Formula & Symmetry & System & Functional & Result \\
\hline
Bi$_4$CdTe$_7$ & P-3m1, no. 164 & - & AMSET without the carriers' screening of phonons (r²SCAN's bands fitted to HSE06's, with spin-orbit coupling) & polar optical phonon scattering rate of holes in the pure crystal at 600 K 92.9 per ps \\
Bi$_4$GeTe$_7$ & P-3m1, no. 164 & - & AMSET without the carriers' screening of phonons (r²SCAN's bands fitted to HSE06's, with spin-orbit coupling) & polar optical phonon scattering rate of holes in the pure crystal at 600 K 88.5 per ps \\
As$_2$Te$_2$Se & R-3m, no. 166 & temperature: 600, carriers: holes, doping: 19 & DFT (r2SCAN) & polar optical phonon scattering rate of holes in the pure crystal at 600 K 86.4 per ps; valence-band deformation potential 2.8 eV; ε$_∞$ used in AMSET 32.9 \\